Computed values

r2SCAN+rVV10 with HSE06 band edges gives the hexagonal HfB2(0001)/hexagonal AlN(0001)A interface (remark: this method failed a lab check: a barrier's change between two metals on one substrate) an n-type Schottky barrier height of 2.70 eV and a p-type Schottky barrier height of 2.95 eV.
r2SCAN+rVV10 gives Fm-3m ThO2(111) on F-43m AlP(111)A, fit 2 a work of separation (WoS) of 1.82 J/m^2, a shortest interatomic distance across the interface of 1.85 Å and a dipole-induced potential shift at the interface of -1.48 eV.